{"formula": "orthorhombic WMo₁₅", "sg": "No. 65", "case": "neutral H interstitial defect, W-rich case, periodic cell with 32 atoms", "xc": "PET-MAD-S 1.6 (machine-learned potential)", "formation enthalpy [eV]": 0.46}
{"formula": "VNi6In", "sg": "P4/mmm", "case": "neutral N interstitial, 32-atom cell, from the pure elements", "xc": "DFT-HSE06", "remark": "doubtful: it includes the strain energy of another functional's geometry", "formation enthalpy [eV]": 0.45}
{"formula": "rhombohedral Al₇P₂As₃Sb₂", "sg": "No. 160", "case": "neutral P on the Sb site (site 2 of 2), 56-atom supercell, referenced to the pure elements", "xc": "rMS-RPBEl", "remark": "doubtful: it includes the strain energy of another functional's geometry", "formation enthalpy [eV]": -1.38}
{"formula": "Ag3Al5", "sg": "P2/m", "case": "neutral Al vacancy (next to 5 Ag and 7 Al), 32-atom cell, Ag-rich", "xc": "DFT-PBEsol", "formation enthalpy [eV]": 0.86}
{"formula": "tetragonal MgYSn₂", "sg": "No. 121", "case": "neutral missing Mg atom, 32-atom supercell, referenced to the pure elements", "xc": "PET-MAD-S 1.6 (machine-learned potential)", "formation enthalpy [eV]": 1.04}
{"formula": "monoclinic MgZn₅S₅Se", "sg": "No. 6", "case": "neutral missing S atom (site 3 of 5), 24-atom supercell, referenced to the pure elements", "xc": "PET-OMAD-S (machine-learned potential)", "formation enthalpy [eV]": 3.70}
{"formula": "Li4ZnN2", "sg": "R-3m", "case": "neutral Li-on-Zn antisite, 28-atom cell, from the pure elements", "xc": "DFT-r2SCAN", "formation enthalpy [eV]": 1.46}
{"formula": "Mo3Zn", "sg": "Pm-3n", "case": "neutral H interstitial, 32-atom cell, Mo-rich", "xc": "DFT-PBEsol", "formation enthalpy [eV]": -0.07}
{"formula": "tetragonal MnCo₂Al₃", "sg": "No. 123", "case": "neutral Al on the Mn site, 24-atom supercell, referenced to the pure elements", "xc": "DFT-HSE06", "remark": "doubtful: it includes the strain energy of another functional's geometry", "formation enthalpy [eV]": -0.08}
{"formula": "monoclinic In₅Ga₂P₄As₃", "sg": "No. 8", "case": "neutral missing P atom (site 4 of 4), 42-atom supercell, referenced to the pure elements", "xc": "DFT (LDA)", "remark": "doubtful: it includes the strain energy of another functional's geometry", "formation enthalpy [eV]": 2.81}
{"formula": "tetragonal SrCa₂LaRu", "sg": "No. 123", "case": "neutral missing La atom, 30-atom supercell, referenced to the pure elements", "xc": "DFT-HSE06", "remark": "doubtful: it includes the strain energy of another functional's geometry", "formation enthalpy [eV]": 1.98}
{"formula": "hexagonal Ca₅Bi₃O₁₂", "sg": "No. 189", "case": "neutral Bi interstitial, 40-atom supercell, referenced to the pure elements", "xc": "DFT-HSE06", "remark": "doubtful: it includes the strain energy of another functional's geometry", "formation enthalpy [eV]": -0.16}